| Crystal | Space group | Theory | Cell volume per atom [Å3/atom] |
|---|---|---|---|
| AsB$_{2}$N | Pmn2$_{1}$, orthorhombic | HSE06 | 9 |